Calculated properties

At the GGA-PBEsol level, Al₃As₂Sb (P3m1, no. 156) (+0.75% uniaxial strain along [0001]) shows a calculated VBM–CBM gap of 0.6 eV. At the GW (G₀W₀@PBE) level, zinc blende GaN (at 2 GPa) shows a calculated VBM–CBM gap of 2.8 eV. Experimentally, GaN (cubic, F-43m) at ambient pressure has a band gap of 3.3 eV. According to GGA-PBE, Ga7P4As2Sb (R3m) (-1.5% uniaxial strain along [0001]) has a calculated VBM–CBM gap of 0.0 eV. At the GGA-PBE level, PtPb₂ (I4/mmm, no. 139) shows a calculated VBM–CBM gap of 0.0 eV. According to GW (G₀W₀@PBE), ordered Si₀.₅Sn₀.₅ (R3̄m, no. 166) has a calculated VBM–CBM gap of 0.8 eV. According to HSE06@PBE, GeSiO3 (Amm2) has a calculated VBM–CBM gap of 3.9 eV. According to GGA-PBE, MgCr₄Te₈ (R3̄m, no. 166) has a calculated VBM–CBM gap of 0.0 eV. At the DFT-LDA level, NiMn2Se4 (Fd-3m) shows a calculated VBM–CBM gap of 0.0 eV. According to GGA-PBEsol, Cs₂TaNbO₆ (Pmm2, no. 25) (-2.4% biaxial strain in the (001) plane) has a calculated VBM–CBM gap of 1.9 eV. At the DFT-LDA level, W2SeTe3 (P3m1) shows a calculated VBM–CBM gap of 0.7 eV. According to PBE0@PBE, ordered AlAs₀.₅P₀.₅ (P4̄m2, no. 115) (+1.5% uniaxial strain along [001]) has a calculated VBM–CBM gap of 2.4 eV. At the HSE06@PBE level, TlGaSeTe (Amm2) shows a calculated VBM–CBM gap of 0.9 eV.